Task: estimate the PET-OMat-S (machine-learned potential) result for orthorhombic Al3As3In4Sb4 (No. 44).
Answer: lowest zone-center optical phonon frequency (negative if imaginary) 31.25 1/cm

Task: estimate the optB88-vdW result for monoclinic Li2Pb2Se3 (No. 12).
Answer: lowest zone-center optical phonon frequency (negative if imaginary) 48.36 1/cm

Task: estimate the CHGNet 0.3.0 (machine-learned potential) result for cubic Ba2IrNiO6 (No. 225).
Answer: lowest zone-center optical phonon frequency (negative if imaginary) 10.84 1/cm

Q: What does PBEsol give for a two-dimensional structure of HfS6Sn2 (lattice fixed to that of Sn2PtS6)?
A: The lowest zone-center optical phonon frequency (negative if imaginary) is 24.59 1/cm.

Q: What does r²SCAN give for monoclinic GeLi2Se3 (No. 8)?
A: The lowest zone-center optical phonon frequency (negative if imaginary) is 33.87 1/cm.

Q: What does LDA give for cubic Cu3MoSe4 (No. 215)?
A: The lowest zone-center optical phonon frequency (negative if imaginary) is 64.22 1/cm.

Task: estimate the PET-OMat-S (machine-learned potential) result for Zr2MnZn (P4/mmm).
Answer: lowest zone-center optical phonon frequency (negative if imaginary) 80.12 1/cm

Q: What does PET-OMat-S (machine-learned potential) give for Ge7C (Pmm2)?
A: The lowest zone-center optical phonon frequency (negative if imaginary) is 63.74 1/cm.

Q: What does HSE06 give for Zn2GeO4 (R-3) (-3% uniaxial strain along [0001])?
A: The lowest zone-center optical phonon frequency (negative if imaginary) is 68.06 1/cm.

Task: estimate the SevenNet-l3i5+D3(BJ) (machine-learned potential) result for monoclinic Br4Cl2LaLu (No. 5).
Answer: lowest zone-center optical phonon frequency (negative if imaginary) 12.15 1/cm

Q: What does EAM (force field) give for hexagonal FeNi7 (No. 187)?
A: The lowest zone-center optical phonon frequency (negative if imaginary) is 126.0 1/cm.

Q: What does EAM (force field) give for tetragonal Cu4MoPt5 (No. 123)?
A: The lowest zone-center optical phonon frequency (negative if imaginary) is 36.20 1/cm.

Task: estimate the PBEsol result for trigonal Al3As2N (No. 164).
Answer: lowest zone-center optical phonon frequency (negative if imaginary) -167.5 1/cm

Task: estimate the PBEsol result for tetragonal Al2Pd5Yb (No. 139).
Answer: lowest zone-center optical phonon frequency (negative if imaginary) 89.34 1/cm

Task: estimate the MACE-MPA-0 (machine-learned potential) result for orthorhombic BaPt2Si (No. 59).
Answer: lowest zone-center optical phonon frequency (negative if imaginary) 50.61 1/cm

Q: What does GFN1-xTB (tight binding) give for rhombohedral HgPb3Se2Te2 (No. 166)?
A: The lowest zone-center optical phonon frequency (negative if imaginary) is 53.97 1/cm.

Q: What does SevenNet-l3i5 (machine-learned potential) give for Al5Sb3Se3 (Pmm2)?
A: The lowest zone-center optical phonon frequency (negative if imaginary) is 36.74 1/cm.

Q: What does PBEsol give for cubic AlCdCoRh (No. 216)?
A: The lowest zone-center optical phonon frequency (negative if imaginary) is 182.9 1/cm.

Q: What does PET-OMat-S (machine-learned potential) give for VFe2Ge (I4/mmm)?
A: The lowest zone-center optical phonon frequency (negative if imaginary) is 148.3 1/cm.

Q: What does LDA give for tetragonal AlMnNi2 (No. 123)?
A: The lowest zone-center optical phonon frequency (negative if imaginary) is 191.8 1/cm.

Q: What does MACE-MPA-0+D3(BJ) (machine-learned potential) give for cubic CoLiSiZr (No. 216)?
A: The lowest zone-center optical phonon frequency (negative if imaginary) is 199.9 1/cm.

Q: What does PET-MAD-S 1.6 (machine-learned potential) give for La3Cu2Ga4 (C2/m)?
A: The lowest zone-center optical phonon frequency (negative if imaginary) is 42.21 1/cm.

Task: estimate the PET-OMat-S (machine-learned potential) result for MgTiTe2 (P63/mmc).
Answer: lowest zone-center optical phonon frequency (negative if imaginary) 51.66 1/cm

Q: What does r²SCAN give for a two-dimensional structure of Cs2O (cesium oxide)?
A: The lowest zone-center optical phonon frequency (negative if imaginary) is 50.91 1/cm.